Computed values

Compound  Space group  Theory  Result
monoclinic Tl2CrPuS4  No. 10  r²SCAN  spontaneous magnetization 0.48 T; degree of spin polarisation at the Fermi energy 100 %
monoclinic Ti4Au2Zn5  No. 10  r²SCAN  spontaneous magnetization 0.003 T; degree of spin polarisation at the Fermi energy 11 %
triclinic TlPuH2Cl8  No. 2  r²SCAN+rVV10  spontaneous magnetization 0.11 T
orthorhombic Ba6SbSe4  No. 63  r²SCAN+rVV10  spontaneous magnetization 0.027 T; degree of spin polarisation at the Fermi energy 42 %
tetragonal Ni4IrPd3  No. 139  r²SCAN  spontaneous magnetization 0.64 T; degree of spin polarisation at the Fermi energy -63 %
MnPt3Te8  R-3m  r²SCAN+rVV10  spontaneous magnetization 0.12 T; degree of spin polarisation at the Fermi energy 25 %
triclinic ZnVO3  No. 2  r²SCAN+U  spontaneous magnetization 0.22 T
triclinic CsIn2PuI6  No. 1  r²SCAN+U  spontaneous magnetization 0.12 T
monoclinic Rb2HgNp3O12  No. 12  r²SCAN  spontaneous magnetization 0.036 T
cubic Ba2CeNpO6  No. 225  r²SCAN+U  spontaneous magnetization 0.20 T
hexagonal Eu4OCl6  No. 186  r²SCAN+rVV10  spontaneous magnetization 1.22 T
orthorhombic VFe5Pt6  No. 65  r²SCAN  spontaneous magnetization 1.08 T; degree of spin polarisation at the Fermi energy -45 %
monoclinic Rb3Ce2PaTe6  No. 12  r²SCAN+rVV10  spontaneous magnetization 0.099 T; degree of spin polarisation at the Fermi energy 100 %
monoclinic EuYSi2O7  No. 5  r²SCAN  spontaneous magnetization 0.48 T
monoclinic K2Ac2NpS6  No. 12  r²SCAN+rVV10  spontaneous magnetization 0.10 T
tetragonal Y5Pd2In  No. 140  r²SCAN  spontaneous magnetization 0.038 T; degree of spin polarisation at the Fermi energy 2 %
monoclinic RbCeP2S6  No. 14  r²SCAN+rVV10  spontaneous magnetization 0.047 T
Cu3V4O12  Cm  r²SCAN+U  spontaneous magnetization 0.062 T; degree of spin polarisation at the Fermi energy -100 %
VRhAl5  P4/mmm  r²SCAN  spontaneous magnetization 0.21 T; degree of spin polarisation at the Fermi energy 21 %
Sc3CuAl  Cmcm  r²SCAN  spontaneous magnetization 0.17 T; degree of spin polarisation at the Fermi energy 23 %
triclinic vanadium(IV) sulfate (V(SO4)2)  No. 1  r²SCAN+U  spontaneous magnetization 0.081 T
trigonal RbCaPuCl6  No. 163  r²SCAN+U  spontaneous magnetization 0.19 T
monoclinic Na3AlCr2S6  No. 12  r²SCAN  spontaneous magnetization 0.33 T
orthorhombic Sc3Zn3Al2  No. 63  r²SCAN  spontaneous magnetization 0.046 T; degree of spin polarisation at the Fermi energy 24 %
EuAgSeF  P4/nmm  r²SCAN  spontaneous magnetization 1.03 T; degree of spin polarisation at the Fermi energy 91 %
La3Ni2Pt7  R-3m  r²SCAN  spontaneous magnetization 0.072 T; degree of spin polarisation at the Fermi energy -8 %
monoclinic NaV2O4  No. 15  r²SCAN+U  spontaneous magnetization 0.42 T
V2WMn  F-43m  r²SCAN  spontaneous magnetization 0.15 T; degree of spin polarisation at the Fermi energy -50 %
monoclinic Ca6Bi2PS  No. 14  r²SCAN+rVV10  spontaneous magnetization 0.038 T; degree of spin polarisation at the Fermi energy 94 %
rhombohedral RbNa2NpCl6  No. 146  r²SCAN+U  spontaneous magnetization 0.16 T
Rb3CeF6  P21/c  r²SCAN+U  spontaneous magnetization 0.053 T
UFe5Sn  Pnma  r²SCAN  spontaneous magnetization 1.03 T; degree of spin polarisation at the Fermi energy -36 %